Calculated properties

formula & space group & system & method & distance from S to its nearest atom (in the bulk) [Å] & Löwdin charge of S (in the bulk) [e] \\
\hline
Ta & Im$\bar{3}$m, No. 229 & S interstitial at a ⟨100⟩ edge dislocation, Burgers vector ⟨100⟩, line along ⟨011⟩, glide plane (011), one defect per 9.3 Å of line & PBEsol & 2.23 & 0.29 \\